Q: What does r2SCAN+rVV10 give for rhombohedral Ag3 Cs1 K2 Sb2 (#166)?
A: The 11 component of the elastic stiffness tensor in Voigt notation is 39.2 GPa, the 12 component of the elastic stiffness tensor in Voigt notation is 15.3 GPa, the 13 component of the elastic stiffness tensor in Voigt notation is 16.2 GPa, the 33 component of the elastic stiffness tensor in Voigt notation is 38.1 GPa, the 44 component of the elastic stiffness tensor in Voigt notation is 17.3 GPa and the 14 component of the elastic stiffness tensor in Voigt notation is -4.5 GPa.

Task: estimate the r2SCAN meta-GGA result for tetragonal Ba1 Ca1 Cu1 Sr2 (#123).
Answer: 11 component of the elastic stiffness tensor in Voigt notation 29.9 GPa, 12 component of the elastic stiffness tensor in Voigt notation 11.0 GPa, 13 component of the elastic stiffness tensor in Voigt notation 11.1 GPa, 33 component of the elastic stiffness tensor in Voigt notation 29.2 GPa, 44 component of the elastic stiffness tensor in Voigt notation 10.5 GPa and 66 component of the elastic stiffness tensor in Voigt notation 9.1 GPa

Q: What does r2SCAN meta-GGA give for rhombohedral Cu1 In4 S8 Sb1 (#160)?
A: The 11 component of the elastic stiffness tensor in Voigt notation is 113 GPa, the 12 component of the elastic stiffness tensor in Voigt notation is 54.8 GPa, the 13 component of the elastic stiffness tensor in Voigt notation is 49.6 GPa, the 33 component of the elastic stiffness tensor in Voigt notation is 108 GPa, the 44 component of the elastic stiffness tensor in Voigt notation is 22.3 GPa and the 14 component of the elastic stiffness tensor in Voigt notation is 9.8 GPa.

Task: estimate the r2SCAN meta-GGA result for triclinic Ir4 O19 Sr7 (#2).
Answer: 11 component of the elastic stiffness tensor in Voigt notation 199 GPa, 12 component of the elastic stiffness tensor in Voigt notation 71.0 GPa, 13 component of the elastic stiffness tensor in Voigt notation 78.3 GPa, 22 component of the elastic stiffness tensor in Voigt notation 166 GPa, 23 component of the elastic stiffness tensor in Voigt notation 64.6 GPa and 33 component of the elastic stiffness tensor in Voigt notation 190 GPa